Simulation summary

| Crystal | Case | Functional | Remark | ⁷¹Ga QCC (C_Q) [MHz] |
|---|---|---|---|---|
| amorphous InGaZnO4 (cooled at 3 K/ps) | Ga atom (bonded to 5 O; 3.64 Å from the defect) at an O vacancy (charge +2; the missing O was bonded to 2 In, 1 Ga and 1 Zn; nearest metals In at 2.3 Å, Zn at 2.4 Å, In at 2.4 Å, Ga at 2.7 Å and Zn at 3.2 Å) | LAK on r2SCAN geometries | such values missed their lab check; a learned potential made the glass; the sign means little, as η is near 1 | -11.2 |